First-principles data

La3YO6 in R-3, P substituting for O (site 1 of 2), 1 in 24
functional: DFT (r2SCAN)
substitution energy: 6.99 eV

rhombohedral Au$_2$NiMg$_4$ in R$\bar{3}$m
functional: PET-OMat-S (machine-learned potential)
shear modulus (Hill average): 28.18 GPa
Young's modulus (Hill average): 74.20 GPa
elastic constant C11: 108.5 GPa
elastic constant C12: 54.94 GPa
elastic constant C13: 44.07 GPa
elastic constant C33: 105.3 GPa